Calculated properties

V_O + 2 F near the m-HfO2(001)/a-SiO2 interface, 2.5 Å into the monoclinic HfO2 from interface 1 by DFT-r2SCAN (remark: one site in one model; the same calculation in HSE06 missed its lab check) → trap energy above the monoclinic HfO2 valence band, +1/0 transition 0.37 eV